First-principles data

adlayer of Me-amd on Al/Cu-terminated θ-CuAl2(101), 1.88 nm² cell, Me-amd: N,N'-dimethylacetamidinate by optB88-vdW//rev-vdW-DF2 (remark: not checked against measurements) => adsorbate formation energy, averaged over all adsorbates at 0.5/nm², with respect to CH4(g), NH3(g) and H2(g) 2.65 eV, adsorbate formation energy, averaged over all adsorbates at 1.1/nm², with respect to CH4(g), NH3(g) and H2(g) 2.65 eV, adsorbate formation energy, averaged over all adsorbates at 2.1/nm², with respect to CH4(g), NH3(g) and H2(g) 2.67 eV, adsorbate formation energy, averaged over all adsorbates at 2.7/nm², with respect to CH4(g), NH3(g) and H2(g) 2.78 eV, adsorbate formation energy, averaged over all adsorbates at 3.2/nm², with respect to CH4(g), NH3(g) and H2(g) 2.86 eV
cyclopentadienyl (Cp) adlayer on Si/Ti-terminated Ti5Si3(0001), 1.44 nm² cell by optB88-vdW//rev-vdW-DF2 (remark: not checked against measurements; the surface itself rearranges; the program warned about an electronic state) => mean formation energy per adsorbate at 2.8 per nm², against CH4(g) and H2(g) 4.38 eV
OH/NiAl(100) adlayer system with Al termination, 1.0 nm² cell by rev-vdW-DF2 (remark: not checked against measurements) => mean formation energy per adsorbate at 14.1 per nm², against H2O(g) and H2(g) -1.62 eV
an adlayer of atomic N on Al/Cu-terminated η2-CuAl(001) (axes b < c < a), 1.23 nm² cell by r2SCAN+rVV10//rev-vdW-DF2 (remark: not checked against measurements) => mean energy of formation per adsorbate from N2(g) at 0.8 per nm² -0.55 eV
adsorbed oxygen atoms on the Al-terminated D0₂₃-ZrAl3(110) surface, 1.47 nm² cell by r2SCAN+rVV10//rev-vdW-DF2 (remark: not checked against measurements; lies above a mixture of thinner and denser layers in rev-vdW-DF2) => mean energy of formation per adsorbate from O2(g) at 4.1 per nm² -4.46 eV, mean energy of formation per adsorbate from O2(g) at 6.1 per nm² -4.47 eV
CH3C overlayer on Ir(100), 1.19 nm² cell by RPBE//rev-vdW-DF2 => mean formation energy per adsorbate at 0.8 per nm², against CH4(g) and H2(g) 1.32 eV, mean formation energy per adsorbate at 3.4 per nm², against CH4(g) and H2(g) 1.33 eV, mean formation energy per adsorbate at 5.0 per nm², against CH4(g) and H2(g) 1.47 eV, mean formation energy per adsorbate at 6.7 per nm², against CH4(g) and H2(g) 1.55 eV, mean formation energy per adsorbate at 7.6 per nm², against CH4(g) and H2(g) 1.74 eV, mean formation energy per adsorbate at 8.4 per nm², against CH4(g) and H2(g) 1.91 eV
NH2 on RuAl(110) with mixed Al/Ru termination, 1.01 nm² cell by r2SCAN+rVV10//rev-vdW-DF2 (remark: not checked against measurements; the slab's lower magnetic state isn't used) => mean formation energy per adsorbate at 1.0 per nm², against NH3(g) and H2(g) -0.73 eV, mean formation energy per adsorbate at 3.9 per nm², against NH3(g) and H2(g) -0.61 eV, mean formation energy per adsorbate at 5.9 per nm², against NH3(g) and H2(g) -0.57 eV, mean formation energy per adsorbate at 7.9 per nm², against NH3(g) and H2(g) -0.52 eV, mean formation energy per adsorbate at 9.9 per nm², against NH3(g) and H2(g) -0.47 eV, mean formation energy per adsorbate at 11.8 per nm², against NH3(g) and H2(g) -0.43 eV